| crystal | symmetry | case | lab value | method | calculated energy gap [eV] |
|---|---|---|---|---|---|
| Mn2PCl | P3m1 | spins alternating (11-20) planes | - | revPBE | 0.0 |
| cubic CsPbBr3 | Pm-3m | - | - | revTPSS | 1.8 |
| Cu2O | Pn-3m | - | band gap 2.06 eV (cuprite) | GW (G0W0 from PBE) | 1.0 |
| orthorhombic Fe<sub>4</sub>PtPdNi<sub>2</sub> | Pmm2 | -4.5% biaxial strain in (100), no Poisson relaxation | - | PBEsol | 0.0 |
| monoclinic YIn<sub>2</sub>Al<sub>2</sub>N<sub>5</sub> | Cm | +2% [010] uniaxial strain | - | PBE | 1.2 |
| monoclinic ordered AlP<sub>0.75</sub>As<sub>0.25</sub> | Cm | -1.2% [010] uniaxial strain | - | PBE | 1.4 |
| NaLiNb2O6 | R3 | at 6 GPa | - | RPBE | 3.2 |
| BaPbSn2O6 | Pmm2 | at 4 GPa | - | HSE06@PBE | 2.6 |
| orthorhombic nickel germanide | Pnma | -1.6% isotropic strain within the (100) plane | - | PBE | 0.0 |
| SrPbHf2O6 | P4/mmm | - | - | GW (G0W0 from PBE) | 3.8 |
| orthorhombic GeSi<sub>2</sub> | Imm2 | +1.6% isotropic strain within the (001) plane | - | PW91 | 0.3 |
| rhombohedral Ga<sub>4</sub>PAs<sub>2</sub>Sb | R3m | keeping the Al<sub>4</sub>PAs<sub>2</sub>Sb lattice | - | r2SCAN | 0.0 |